Within r2SCAN, alpha-quartz-type GaAsO4 [P3121] is found to have an orientation-averaged linear CTE (100 K) of 4.2 10⁻⁶/K, an orientation-averaged linear CTE (200 K) of 7.3 10⁻⁶/K, an orientation-averaged linear CTE (300 K) of 9.0 10⁻⁶/K, an orientation-averaged linear CTE (400 K) of 9.9 10⁻⁶/K, an orientation-averaged linear CTE (500 K) of 10.4 10⁻⁶/K and an orientation-averaged linear CTE (700 K) of 10.9 10⁻⁶/K.